Simulation summary

Within HSE06, MoGaAl (space group Cmcm) is found to have a ΔE_f of -0.29 eV per atom.

Within HSE06, LiSr2IrO6 (space group I4/m) is found to have a magnetic moment of 0.00 μB/atom.

Within r2SCAN, the (10-11) surface of PtZn3 (space group P63/mmc) is found to have a workfunction of 4.28 eV.

TaMnB (space group Pnma) was studied in r2SCAN, where its shear modulus μ equals 169 GPa and its Young's modulus (Y) equals 412 GPa.